- NaCaCoH6 in F-43m: MACE-MPA-0 (machine-learned potential) (remark: without LO-TO splitting) top optical phonon 1843 cm⁻¹
- C14H8Se2 in P21/c: r2SCAN meta-GGA (remark: doubtful) hole mass (harmonic mean over directions) 3.412 m_e
- RuYbO3 in No. 62: r2SCAN meta-GGA (remark: doubtful) energy of formation -2.26 eV per atom
- C10H18Br2N4S2Sn in No. 2, +1.2% axial strain in the [010] direction: PET-MAD-S 1.6+D3(BJ) (machine-learned potential) uniaxial stress, positive in tension 0.224 GPa
- Ni4Ca3Sr in No. 156: r2SCAN+rVV10 net moment 0.06 μB per atom
- Fe5Sn2Si in Cmmm: BEEF-vdW (remark: not the ground state) spin polarisation near the Fermi level 14.87 %, largest spin moment on one atom 2.607 μB
- Ga2Ir3Ti5 in No. 156, using the Ti5Cu3Ga2 cell parameters: rev-vdW-DF2 density of states within about 0.2 eV of the Fermi level 1.070 states/eV per atom
- Ni2CoTa in No. 38, +3% (001) biaxial strain, out-of-plane dimension fixed: r2SCAN meta-GGA mean distance to the nearest neighbour 2.506 Å, shortest distance from Ni to its first shell of neighbours 2.487 Å, longest distance from Ni to its first shell of neighbours 2.815 Å